crystal, space group, case, theory, result
Y2WO6 (yttrium oxytungstate), P212121, CB electrons, HSE06, Seebeck coefficient at 900 K (doping 1e+18 per cm³) -761 μV/K; Seebeck coefficient at 900 K (doping 1e+19 per cm³) -563 μV/K; Seebeck coefficient at 900 K (doping 1e+20 per cm³) -365 μV/K; Seebeck coefficient at 900 K (doping 1e+21 per cm³) -173 μV/K
Fe1 O5 S1, C2/c, -, r2SCAN+U shifted to the HSE06 gap, direct absorption at 589 nm 7.4 per μm
CaAuZn2Ga, Imm2, 197Au Mössbauer spectrum, r²SCAN, quadrupole splitting (Au) -1.21 mm/s; field gradient Vzz (Au) -10.5 ×10²¹ V/m²; field gradient's asymmetry (Au) 0.71
SrY2Ru, P4/mmm, -, r²SCAN, states at Fermi level 0.16 per eV per atom; unenhanced Sommerfeld coefficient 1.48 mJ/(mol K²)
Cs2 Hg1 S4 Ti1, Fddd, -, r2SCAN+rVV10, field gradient Vzz (Hg) -16.5 ×10²¹ V/m²; field gradient's asymmetry (Hg) 0.04
monoclinic gallium sesquisulfide, -, -, r²SCAN, hole polaron mass 1.7 m_e
double perovskite La2CoIrO6, -, -, r2SCAN+U, field gradient Vzz (Ir) -29.0 ×10²¹ V/m²; field gradient's asymmetry (Ir) 0.50; quadrupole coupling size (Ir) 572 MHz; highest NQR line (Ir) 298 MHz
Fe2 S1 Se1, P4mm, -, r2SCAN+rVV10 shifted to the HSE06 gap, calculated onset above band gap 0.13 eV; onset of direct absorption at 10 per μm 2.90 eV; direct absorption at 589 nm 0.00 per μm; efficiency of an ideal solar cell 0.5 μm thick by direct absorption 17.6 %
GdPtSbO6, P312, -, r2SCAN+SOC, "orbital moments (spins along c, Gd) 0.016 μB; orbital moments (spins along [1 −1 0], Gd) 0.018 μB"
Ag(001) on BaO-ended BaTiO3(001) (cubic perovskite structure), -, -, r2SCAN+rVV10 with HSE06 band edges, electron barrier 1.89 eV
RhPd2Pt8, C2/m, -, r²SCAN, field gradient's asymmetry (Pd) 0.19
C26H8F2N4S4, P-1, -, r2SCAN+rVV10 shifted to the HSE06 gap, refractive index at 589 nm 1.53
Ga4 Mn3, C2/m, -, r2SCAN+SOC, magnetic anisotropy constant 0.032 MJ/m³; magnetic anisotropy energy 0.0073 meV per magnetic atom
Au1 In2 Ni1, P-3m1, -, r²SCAN, field gradient Vzz (Au) -38.1 ×10²¹ V/m²; field gradient's asymmetry (Au) 0.00
Ba2MgMoO6, Fm-3m, "Ba on Mg's site, in the growth that favours it most", r2SCAN with HSE06 band edges, formation energy with Fermi level in mid gap 3.39 eV
P14 Sr3, P21/c, -, r2SCAN+SOC, "undoped conductivity over relaxation time (best conducting, 900 K) 6.9e-05 ×10¹⁸ per Ω m s; undoped conductivity over relaxation time (second, 900 K) 3.3e-05 ×10¹⁸ per Ω m s; undoped conductivity over relaxation time (third, 900 K) 2.3e-05 ×10¹⁸ per Ω m s"
HfIrPdZn, I-4m2, -, r²SCAN, quadrupole coupling size (Ir) 72.5 MHz; highest NQR line (Ir) 36.3 MHz
Fe1 Ir2 Rh1, P4/mmm, -, r²SCAN, quadrupole coupling size (Ir) 97.7 MHz; highest NQR line (Ir) 48.9 MHz
beta-digallium triselenide, Cc, -, r²SCAN, rms displacement along one axis at 0 K (Ga) 0.045 Å; rms displacement along one axis at 0 K (Se) 0.045 Å
Br1 Cl5 Cs2 Os1, I4mm, -, r2SCAN+rVV10, field gradient Vzz (Cs) -2.39 ×10²¹ V/m²; field gradient's asymmetry (Cs) 0.40; quadrupole coupling size (Cs) 0.198 MHz; highest NQR line (Cs) 0.042 MHz; field gradient Vzz (Os) 37.5 ×10²¹ V/m²; field gradient's asymmetry (Os) 0.10
ZB indium(III) arsenide, -, Ti replacing In, HSE06, transition level above valence band (+1/0) 0.32 eV; transition level below conduction band (+1/0) 0.11 eV
Cu2 S1 Si1 Te3 Zn1, Cm, F replacing S, HSE06, transition level above valence band (+1/-1) 0.90 eV; transition level below conduction band (+1/-1) 0.21 eV
As2 Ca2 Sb1, P4/mbm, -, r2SCAN+rVV10, daylight through a 10 nm film 40 %
Co3 In2 V1, P4/mmm, -, r2SCAN+SOC, magnetic anisotropy constant -0.47 MJ/m³; magnetic anisotropy energy -0.083 meV per magnetic atom